According to r2SCAN, Ti4CO (space group I41md) has a mean atomic volume of 12.6 A^3/atom.

According to HSE06+D3, AgInTeSe (space group I2_12_12_1, orthorhombic) has a mean atomic volume of 29.5 A^3/atom.

According to r2SCAN, TiNbC (space group P3m1, trigonal) (non-spin-polarized) has a mean atomic volume of 13.5 A^3/atom.

At the r²SCAN+rVV10 level, Mg2ScSbO6 (space group R3) shows a mean atomic volume of 10.9 A^3/atom.